Computed values

Crystal	Symmetry	System	experiment	Functional	Result
orthorhombic AuCu3La2As4	C222, #21	Zn replacing Cu (4-fold site), 1/9 substitution	-	DFT (r2SCAN)	DOS near EF (about ±0.4 eV) 0.239 states/eV per atom
cubic In7Ni3	Im-3m, #229	neutral In vacancy defect (4-fold site), 40 atoms per supercell	-	BEEF-vdW	DOS near EF (about ±0.4 eV) 0.382 states/eV per atom
TaNb3Pt8	Immm	-	-	DFT (r2SCAN)	DOS near EF (about ±0.4 eV) 0.407 states/eV per atom
trigonal Ga2ZnPt2	P-3m1, #164	Cu replacing Zn, 1/6 substitution	-	hybrid DFT (HSE06)	DOS near EF (about ±0.4 eV) 0.271 states/eV per atom
monoclinic TaHfCa2N4	P2/m, #10	C replacing N (next to 3 Ca, 2 Hf and 1 Ta), 1/16 substitution	-	DFT (r2SCAN)	DOS near EF (about ±0.4 eV) 0.166 states/eV per atom
trigonal TiTa2C3	P-3m1, #164	-	-	DFT-PBEsol	DOS near EF (about ±0.4 eV) 0.306 states/eV per atom
TiTaSn4	I4/mcm	-	-	DFT-PBEsol	DOS near EF (about ±0.4 eV) 0.669 states/eV per atom
CrPtPd6	P4/mmm	neutral Pt-on-Pd antisite (site 1 of 2), 32-atom cell	-	DFT (r2SCAN)	DOS near EF (about ±0.4 eV) 1.238 states/eV per atom; spin polarisation near the Fermi level 39.70 %; maximum site-projected spin moment 3.431 Bohr magnetons
Pt7Ni5	P2/m	-	-	optPBE-vdW	DOS near EF (about ±0.4 eV) 1.534 states/eV per atom; spin polarisation near the Fermi level -32.91 %; maximum site-projected spin moment 0.676 Bohr magnetons
orthorhombic ordered Hf0.5Zr2.5AlN	Amm2, #38	-	-	DFT-PBEsol	DOS near EF (about ±0.4 eV) 0.599 states/eV per atom; G_VRH 94.26 GPa; VRH Young's modulus 232.8 GPa; maximum zone-centre vibrational frequency of the computational cell 532.9 cm⁻¹; Hf3AlN–Zr3AlN mixing energy (Cmcm endmembers as reference) 0.375 meV per atom; Hill-averaged Poisson ratio 0.235
Co3Ag2Cu3	Cm	neutral Co vacancy (next to 2 Ag, 4 Co and 6 Cu), 24-atom cell	-	HSE12	DOS near EF (about ±0.4 eV) 0.232 states/eV per atom
orthorhombic PtWNb14	Cmmm, #65	neutral C interstitial, 32 atoms per supercell	-	hybrid DFT (HSE06)	DOS near EF (about ±0.4 eV) 0.739 states/eV per atom
cubic Mn3Ge	Pm-3m, #221	-	Mn3Ge (hexagonal, P63/mmc): ordered moment 2 μB (for Mn, neutron diffraction)	DFT-PBEsol	DOS near EF (about ±0.4 eV) 1.196 states/eV per atom; spin polarisation near the Fermi level 47.06 %; maximum site-projected spin moment 1.680 Bohr magnetons
tetragonal PdZr2Si2	P4/mbm, #127	-	-	hybrid DFT (HSE06)	DOS near EF (about ±0.4 eV) 0.288 states/eV per atom
B2 WMo	Pm-3m	neutral Mo vacancy, 32-atom cell	-	PBEsol+SOC	DOS near EF (about ±0.4 eV) 0.504 states/eV per atom
rhombohedral Al4Pt2Ru	R-3m, #166	-	-	HISS	DOS near EF (about ±0.4 eV) 0.217 states/eV per atom